Relaxed structures from a DFT study of the gas-phase ligand exchange RhCl3 + SiH3N(CH3)2 → Rh(N(CH3)2)Cl2 + SiH3Cl

They can include metastable forms and fragments. Learned potentials proposed many of the starting structures.

The reactants' complex (2 C, 3 Cl, 9 H, 1 N, 1 Rh and 1 Si atoms, singlet), relaxed in ωB97X-D3(BJ):
17
pbc="F F F"
Rh -0.902 -0.279 -1.419
Cl 0.658 -1.642 -2.433
Cl -2.106 -2.026 -0.656
Cl -2.576 1.235 -0.948
C 1.033 -1.115 0.654
H 0.41 -2.003 0.823
H 1.739 -1.328 -0.153
H 1.567 -0.841 1.577
N 0.15 0.021 0.283
C -0.686 0.418 1.447
H -0.016 0.571 2.307
H -1.243 1.331 1.223
H -1.4 -0.388 1.658
Si 0.781 1.289 -0.797
H 2.198 1.063 -1.118
H 0.434 2.632 -0.307
H -0.041 1.062 -2.142
